* InGaZnO4 quenched into the amorphous state at 270 K ps⁻¹, O atom (neighbours Ga at 1.89 Å (which has 4 O), Ga at 1.91 Å (4 O), Ga at 1.98 Å (4 O); 1.68 Å from the defect) at an O vacancy (charge +2; the missing O was bonded to 1 In and 2 Ga; nearest metals Ga at 1.6 Å, Ga at 2.1 Å, In at 2.3 Å, In at 3.3 Å and Zn at 3.6 Å): r2SCAN ΔSCF (remark: not checked against measurements; a learned potential made the glass; includes a lasting rearrangement of the glass; without the cell's charged background, about 0.2 eV higher per unit of positive charge) core-electron binding energy shift ΔCEBE of O 1s from the O mean in the defect-free film 1.12 eV